First-principles data

- alpha-quartz SiO2 (P3_221), (As_Si + C_O) complex, charge 0, spin 1/2, about C1 symmetry, nucleus: O with 2 Si at 1.60 to 1.61 Å, 2.87 Å from the atom with the most spin: DFT-HSE06 atomic p spin population ρ_p (PAW sphere) 0.014 electrons
- wurtzite GaN (P6_3mc), Sb_N defect, charge +2, spin 1, about C1 symmetry, nucleus: N with 4 Ga at 1.91 to 1.98 Å, 3.16 Å from the atom with the most spin: DFT-HSE06 (remark: the ground state is unsure) atomic p spin population ρ_p (PAW sphere) 0.073 electrons
- β-Si3N4 (P6_3/m), (P_Si + H_i) complex, charge +1, spin 1/2, about C1 symmetry, nucleus: N with 1 P at 1.66 Å and 2 Si at 1.79 Å, 2.47 Å from the atom with the most spin: DFT-HSE06 (remark: this charge is never the stable one) atomic p spin population ρ_p (PAW sphere) 0.022 electrons
- alpha-Al2O3 (R-3c), (C_Al + H_i) complex, charge +1, spin 1/2, about C1 symmetry, nucleus: O with 1 C at 1.38 Å and 3 Al at 1.97 to 2.17 Å, 1.38 Å from the atom with the most spin: DFT-HSE06 (remark: this charge is never the stable one) atomic p spin population ρ_p (PAW sphere) 0.045 electrons
- m-HfO2, Cr_Hf defect, charge +2, spin 1, about C1 symmetry, nucleus: O with 3 Hf at 2.15 to 2.20 Å and 1 O at 2.38 Å, 2.96 Å from the atom with the most spin: DFT-HSE06 (remark: a lower, rearranged state exists) atomic p spin population ρ_p (PAW sphere) 0.650 electrons
- wurtzite AlN (P6_3mc), C_N defect, charge 0, spin 1/2, about Cs symmetry, nucleus: N with 4 Al at 1.89 to 1.92 Å, 3.01 Å from the atom with the most spin, mean of 2 alike: DFT-HSE06 atomic p spin population ρ_p (PAW sphere) 0.035 electrons
- InGaZnO4 (P2/m), (N_O + N_O) complex, Ga and Zn ordered in rows, charge +3, spin 1/2, on the O site with 2 Ga and 2 Zn at a mean 1.99 Å and the O site with 1 Ga and 3 In at a mean 2.15 Å, about Cs symmetry, nucleus: N with 1 N at 1.18 Å and 1 In at 2.35 Å, part of the defect and with the most spin: DFT-HSE06 atomic p spin population ρ_p (PAW sphere) 0.332 electrons
- BN (F-43m), V_B defect, charge -1, spin 1, about Cs symmetry, nucleus: N with 3 B at 1.49 to 1.51 Å, 2.76 Å from the atom with the most spin: DFT-HSE06 atomic p spin population ρ_p (PAW sphere) 0.260 electrons
- rutile (TiO2), Al_Ti defect, charge +1, spin 1, about Cs symmetry, nucleus: Ti with 6 O at 1.83 to 2.15 Å, 2.15 Å from the atom with the most spin: DFT-HSE06 atomic p spin population ρ_p (PAW sphere) -0.005 electrons, d-orbital spin population in the atom's PAW sphere -0.029 electrons
- beta-Ga2O3 (C2/m), (N_O + H_i) complex, charge +1, spin 1/2, on the O site with 3 Ga at a mean 1.87 Å, about C1 symmetry, nucleus: O with 3 Ga at 1.84 to 1.94 Å, 2.95 Å from the atom with the most spin: DFT-HSE06 (remark: this charge is never the stable one) atomic p spin population ρ_p (PAW sphere) 0.020 electrons
- sinoite (Si2N2O), (V_N + V_Si) complex, charge 0, spin 1/2, about C1 symmetry, nucleus: O with 2 Si at 1.62 to 1.63 Å, 2.67 Å from the atom with the most spin: DFT-HSE06 atomic p spin population ρ_p (PAW sphere) 0.029 electrons
- B4 ZnO, N_O defect, charge +1, spin 1, about C1 symmetry, nucleus: O with 4 Zn at 1.96 to 1.99 Å, 3.12 Å from the atom with the most spin: DFT-HSE06 (remark: this charge is never the stable one) atomic p spin population ρ_p (PAW sphere) 0.035 electrons
- HfZrO4 (Pc), (V_O + V_Zr) complex, polar orthorhombic phase, Hf and Zr in alternate (001) planes, charge -3, spin 1/2, on the O site with 1 Hf and 2 Zr at a mean 2.11 Å, about C1 symmetry, nucleus: O with 2 Zr at 2.09 to 2.27 Å and 2 Hf at 2.12 to 2.25 Å, 2.09 Å from the atom with the most spin: DFT-HSE06 atomic p spin population ρ_p (PAW sphere) 0.008 electrons
- bixbyite In2O3 (Ia-3), interstitial N, charge +1, spin 1, about C1 symmetry, nucleus: O with 1 N at 1.25 Å and 2 In at 2.19 to 2.36 Å, part of the defect, 1.25 Å from the atom with the most spin: DFT-HSE06 atomic p spin population ρ_p (PAW sphere) 0.507 electrons
- monoclinic ZrO2, N_O defect, charge 0, spin 1/2, on the O site with 3 Zr at a mean 2.09 Å, about C1 symmetry, nucleus: O with 3 Zr at 2.05 to 2.16 Å, 2.83 Å from the atom with the most spin: DFT-HSE06 (remark: this charge is never the stable one) atomic p spin population ρ_p (PAW sphere) 0.025 electrons